{"compound": "WCo intermetallic", "space_group": "No. 166", "system": "(11-20) surface plane, 8.0 Å slab", "method": "PBEsol+DMFT", "largest local d moment surviving at long times in the paramagnet [μ_B]": 0.496, "maximum short-time (τ = 0) d-shell moment [μ_B]": 1.552, "ratio of the quasiparticle effective mass to the band mass": 1.603}
{"compound": "Fe5Pt intermetallic", "space_group": "No. 166", "system": "(11-20) surface plane, 7.7 Å slab", "method": "PBEsol+DMFT", "remark": "not the ground state", "largest local d moment surviving at long times in the paramagnet [μ_B]": 2.800, "maximum short-time (τ = 0) d-shell moment [μ_B]": 2.929}
{"compound": "Pd2AgAuSb8 (palladium silver gold antimonide)", "space_group": "No. 139", "method": "PBEsol+DMFT", "largest local d moment surviving at long times in the paramagnet [μ_B]": 0.022, "maximum short-time (τ = 0) d-shell moment [μ_B]": 0.734, "ratio of the quasiparticle effective mass to the band mass": 1.005}
{"compound": "ScRh2Si", "space_group": "I4/mmm", "system": "(100) surface, 4.1 Å film", "method": "PBEsol+DMFT", "largest local d moment surviving at long times in the paramagnet [μ_B]": 0.028, "maximum short-time (τ = 0) d-shell moment [μ_B]": 1.159, "ratio of the quasiparticle effective mass to the band mass": 1.072}
{"compound": "MoPt3Ni3", "space_group": "P63/m", "system": "neutral Mo vacancy, 28-atom cell", "method": "PBEsol+DMFT", "largest local d moment surviving at long times in the paramagnet [μ_B]": 0.254, "maximum short-time (τ = 0) d-shell moment [μ_B]": 1.807}
{"compound": "HfTi3Cr2Ir2 intermetallic", "space_group": "No. 107", "method": "PBEsol+DMFT", "largest local d moment surviving at long times in the paramagnet [μ_B]": 0.530, "maximum short-time (τ = 0) d-shell moment [μ_B]": 2.046, "ratio of the quasiparticle effective mass to the band mass": 1.360}
{"compound": "TiMnCoGa intermetallic", "space_group": "No. 216", "system": "neutral antisite Ga on the Ti sublattice, 32 atoms/cell", "method": "PBEsol+DMFT", "largest local d moment surviving at long times in the paramagnet [μ_B]": 2.241, "maximum short-time (τ = 0) d-shell moment [μ_B]": 2.787}
{"compound": "Hf3TaMn2Au18 intermetallic", "space_group": "No. 107", "method": "PBEsol+DMFT", "largest local d moment surviving at long times in the paramagnet [μ_B]": 3.845, "maximum short-time (τ = 0) d-shell moment [μ_B]": 3.899}
{"compound": "Zr2FeAl3 intermetallic", "space_group": "No. 166", "system": "substitutional Ta on the Zr site, site fraction 1/8", "method": "PBEsol+DMFT", "largest local d moment surviving at long times in the paramagnet [μ_B]": 1.383, "maximum short-time (τ = 0) d-shell moment [μ_B]": 2.139}
{"compound": "BaRuP (barium ruthenium phosphide)", "space_group": "No. 129", "system": "(1 0 1) surface plane, 3.7 Å slab", "method": "PBEsol+DMFT", "largest local d moment surviving at long times in the paramagnet [μ_B]": 0.145, "maximum short-time (τ = 0) d-shell moment [μ_B]": 1.426, "ratio of the quasiparticle effective mass to the band mass": 1.105}
{"compound": "kagome metal V3KSb5", "system": "substitutional Ga on the Sb site (6-fold site), site fraction 1/15", "method": "PBEsol+DMFT", "largest local d moment surviving at long times in the paramagnet [μ_B]": 0.306, "maximum short-time (τ = 0) d-shell moment [μ_B]": 1.905}
{"compound": "Zn2Cr3GaSe8 (zinc chromium gallium selenide)", "space_group": "No. 166", "system": "neutral Zn vacancy defect, 28 atoms/cell", "method": "PBEsol+DMFT", "remark": "not the ground state", "largest local d moment surviving at long times in the paramagnet [μ_B]": 3.216, "maximum short-time (τ = 0) d-shell moment [μ_B]": 3.429}
{"compound": "CrRh3 intermetallic", "space_group": "No. 221", "method": "PBEsol+DMFT", "largest local d moment surviving at long times in the paramagnet [μ_B]": 1.993, "maximum short-time (τ = 0) d-shell moment [μ_B]": 2.835, "ratio of the quasiparticle effective mass to the band mass": 2.889}
{"compound": "Co21Ga2B6 (cobalt gallium boride)", "space_group": "No. 225", "system": "substitutional P on the B site, site fraction 1/6", "method": "PBEsol+DMFT", "largest local d moment surviving at long times in the paramagnet [μ_B]": 0.752, "maximum short-time (τ = 0) d-shell moment [μ_B]": 1.646}
{"compound": "TiMnRhSn intermetallic", "space_group": "No. 216", "system": "substitutional Cd on the Mn site, site fraction 1/8", "method": "PBEsol+DMFT", "remark": "doubtful: the result may owe much to the strain of another method's geometry", "largest local d moment surviving at long times in the paramagnet [μ_B]": 2.461, "maximum short-time (τ = 0) d-shell moment [μ_B]": 2.916}
{"compound": "C14 TiZn2", "space_group": "P63/mmc", "method": "PBEsol+DMFT", "largest local d moment surviving at long times in the paramagnet [μ_B]": 0.742, "maximum short-time (τ = 0) d-shell moment [μ_B]": 1.855, "ratio of the quasiparticle effective mass to the band mass": 1.640}
{"compound": "Y2Ni2Cu3 intermetallic", "space_group": "No. 12", "method": "PBEsol+DMFT", "largest local d moment surviving at long times in the paramagnet [μ_B]": 0.064, "maximum short-time (τ = 0) d-shell moment [μ_B]": 0.992, "ratio of the quasiparticle effective mass to the band mass": 1.159}
{"compound": "PbMnTeO6", "space_group": "No. 149", "system": "substitutional F on the O site, doped with 5.56% fluorine", "method": "PBEsol+DMFT", "remark": "not the ground state", "largest local d moment surviving at long times in the paramagnet [μ_B]": 3.911, "maximum short-time (τ = 0) d-shell moment [μ_B]": 3.998}
{"compound": "VIn7Se8 (vanadium indium selenide)", "space_group": "No. 187", "system": "pair in the close arrangement", "method": "PBEsol+DMFT", "largest local d moment surviving at long times in the paramagnet [μ_B]": 0.747, "maximum short-time (τ = 0) d-shell moment [μ_B]": 1.854}
{"compound": "Sc2CoGa intermetallic", "space_group": "No. 225", "method": "PBEsol+DMFT", "remark": "not the ground state", "largest local d moment surviving at long times in the paramagnet [μ_B]": 0.804, "maximum short-time (τ = 0) d-shell moment [μ_B]": 1.609}
{"compound": "ZrCo2Al", "space_group": "Fm-3m", "method": "PBEsol+DMFT", "largest local d moment surviving at long times in the paramagnet [μ_B]": 0.387, "maximum short-time (τ = 0) d-shell moment [μ_B]": 1.432}
{"compound": "FePt6Cu", "space_group": "Fm-3m", "method": "PBEsol+DMFT", "remark": "not the ground state", "largest local d moment surviving at long times in the paramagnet [μ_B]": 2.941, "maximum short-time (τ = 0) d-shell moment [μ_B]": 3.095}
{"compound": "NiCo2Se4 (nickel cobalt selenide)", "space_group": "No. 12", "system": "(0 1 0) surface plane, 3.5 Å slab", "method": "PBEsol+DMFT", "largest local d moment surviving at long times in the paramagnet [μ_B]": 0.307, "maximum short-time (τ = 0) d-shell moment [μ_B]": 1.524, "ratio of the quasiparticle effective mass to the band mass": 1.378}
{"compound": "CuClI", "space_group": "No. 2", "method": "PBEsol+DMFT", "largest local d moment surviving at long times in the paramagnet [μ_B]": 0.017, "maximum short-time (τ = 0) d-shell moment [μ_B]": 0.310, "ratio of the quasiparticle effective mass to the band mass": 1.004}